DFT (r2SCAN) run on Sr2Hf3O8 (space group C2/m) finished: elastic constant (C11) = 162 GPa, elastic constant (C12) = 60.8 GPa, elastic constant (C13) = 79.8 GPa, elastic constant (C22) = 240 GPa, elastic constant (C23) = 106 GPa, elastic constant (C33) = 209 GPa
DFT (r2SCAN) run on Y4Ga2O (space group P21/m) finished: elastic constant (C11) = 110 GPa, elastic constant (C12) = 32.6 GPa, elastic constant (C13) = 48.6 GPa, elastic constant (C22) = 101 GPa, elastic constant (C23) = 35.9 GPa, elastic constant (C33) = 124 GPa
r²SCAN+rVV10 run on C12H11N3OS (space group P-1) finished: elastic constant (C11) = 19.2 GPa, elastic constant (C12) = 4.7 GPa, elastic constant (C13) = 10.3 GPa, elastic constant (C22) = 44.6 GPa, elastic constant (C23) = 6.7 GPa, elastic constant (C33) = 30.8 GPa
r²SCAN+rVV10 run on C7H6N6O2 (space group P-1) finished: elastic constant (C44) = 3.4 GPa, elastic constant (C55) = 7.0 GPa, elastic constant (C66) = 14.5 GPa, elastic constant (C14) = 0.2 GPa, elastic constant (C15) = -0.2 GPa, elastic constant (C16) = 14.7 GPa
DFT (r2SCAN) run on Sr3Au5 (space group Cmcm) finished: elastic constant (C11) = 69.5 GPa, elastic constant (C12) = 33.2 GPa, elastic constant (C13) = 35.0 GPa, elastic constant (C22) = 63.8 GPa, elastic constant (C23) = 24.1 GPa, elastic constant (C33) = 51.5 GPa
DFT (r2SCAN) run on Co2Pd2Pt5 (space group P-1) finished: elastic constant (C45) = -1.7 GPa, elastic constant (C46) = 24.0 GPa, elastic constant (C56) = 1.8 GPa
DFT (r2SCAN) run on α-SrCN2 finished: elastic constant (C44) = 12.7 GPa, elastic constant (C55) = 21.1 GPa, elastic constant (C66) = 17.5 GPa
r²SCAN+rVV10 run on Pd5SnTe2 (space group I4/mmm) finished: elastic constant (C11) = 119 GPa, elastic constant (C12) = 46.1 GPa, elastic constant (C13) = 30.9 GPa, elastic constant (C33) = 61.6 GPa, elastic constant (C44) = 36.9 GPa, elastic constant (C66) = 52.5 GPa